[HSE06] MgPb2S3 (11-20) surface (P-3m1), 12.0 Å slab (remark: doubtful: the cells may differ in a second way, such as a distortion that only some of them made, so their differences needn't come from the stated change): surface energy per unit area = 0.29 J/m²
[r²SCAN] MgMnAu2 (110) surface (Fm-3m), 4.5 Å slab: average nearest-neighbor distance = 2.736 angstrom, film thickness (nucleus to nucleus) = 2.520 angstrom, minimum interatomic distance = 2.714 angstrom
[r²SCAN] SrPdBi2O6 (R3), Sb substituting for Bi (site 2 of 2), on 1 of 8 sublattice sites (remark: doubtful: the cells may differ in a second way, such as a distortion that only some of them made, so their differences needn't come from the stated change): substitution energy E_sub = 0.06 eV
[PBEsol] BaBi3 (311) surface (Pm-3m), 9.1 Å slab: vacuum work function = 3.26 eV